Calculations on RuCo2PtAl4 (R-3m) with optB88-vdW yield a near-Fermi-level density of states (DOS, window half-width ≈ 0.4 eV) of 0.445 states/eV per atom. Calculations on Ti4IrAu (P4/mmm) with DFT (PBEsol) yield a near-Fermi-level density of states (DOS, window half-width ≈ 0.4 eV) of 0.616 states/eV per atom. With HISS, we obtain for a neutral Bi-on-Mg antisite (9-fold site) in Mg6IrBi2 (P31m) (27-atom cell) a near-Fermi-level density of states (DOS, window half-width ≈ 0.4 eV) of 0.199 states/eV per atom. With DFT (r2SCAN), we obtain for La3Cu3Al (P21/m) a near-Fermi-level density of states (DOS, window half-width ≈ 0.4 eV) of 0.822 states/eV per atom. With LAK, we obtain for TaNbC (Pmc21) a near-Fermi-level density of states (DOS, window half-width ≈ 0.4 eV) of 0.246 states/eV per atom. Calculations on a Pb-on-Al substitution (site 2 of 5) in MgLa2Al7 (P-4m2) (1 in 28) with hybrid DFT (HSE06) yield a near-Fermi-level density of states (DOS, window half-width ≈ 0.4 eV) of 0.399 states/eV per atom. Calculations on Ba2S (P4/nmm) with hybrid DFT (HSE06) yield a near-Fermi-level density of states (DOS, window half-width ≈ 0.4 eV) of 0.635 states/eV per atom. With DFT (PBEsol), we obtain for a neutral Sc vacancy (site 2 of 4) in Sc3ZrO (Cm) (30-atom cell) a near-Fermi-level density of states (DOS, window half-width ≈ 0.4 eV) of 1.058 states/eV per atom. With DFT (PBEsol), we obtain for a neutral Ru vacancy in SrLaRu2Ge2 (P4mm) (24-atom cell) a near-Fermi-level density of states (DOS, window half-width ≈ 0.4 eV) of 0.690 states/eV per atom. With r2SCAN+rVV10, we obtain for MgLaSn (P4/nmm) a near-Fermi-level density of states (DOS, window half-width ≈ 0.4 eV) of 0.691 states/eV per atom. With hybrid DFT (HSE06), we obtain for Cu2PdCo4Ni (P4/mmm) a near-Fermi-level density of states (DOS, window half-width ≈ 0.4 eV) of 0.399 states/eV per atom, a spin polarization ratio near the Fermi energy of -55.20 % and a maximum local spin moment of 2.144 μ_B. With optB88-vdW, we obtain for a neutral Se interstitial in HfTaSe (P4/nmm) (24-atom cell) a near-Fermi-level density of states (DOS, window half-width ≈ 0.4 eV) of 0.356 states/eV per atom.